Simulation summary

Within LAK with a full core hole on r²SCAN geometries, the mean spectrum of 8 random O atoms in low-density amorphous structure of InGaZnO₄ at 5.24 grams per cubic centimetre (sample 6, generated by quenching, no defect introduced, smeared by 1 eV, energy axis anchored to the peak position measured for ZnO) (remark: not checked against measurements; a learned potential made the glass) is found to have an oxygen K-edge photoabsorption cross section at peak 1 of 2 of 0.97 Mb and a σ_abs at O K-edge peak 2 of 2 of 0.96 Mb.
Within r²SCAN with half a core hole, an O atom (of a hydroxyl; neighbours Ga at 1.91 Å (which has 5 O), In at 2.22 Å (5 O), Ga at 2.30 Å (5 O); H at 1.022 Å; 1.02 Å from the defect) at interstitial H (charge +1; as a hydroxyl; nearest metals Ga at 2.3 Å, In at 2.5 Å, In at 2.5 Å, Ga at 2.6 Å and Ga at 2.8 Å) in amorphous mixed oxide of indium, gallium and zinc in the atomic proportions 1:4:1 (spectral broadening 1 eV, measured ZnO peak used as the energy calibration standard) (remark: not checked against measurements; a learned potential made the glass) is found to have an oxygen K-edge photoabsorption cross section at peak 1 of 2 of 0.70 Mb and a σ_abs at O K-edge peak 2 of 2 of 1.80 Mb.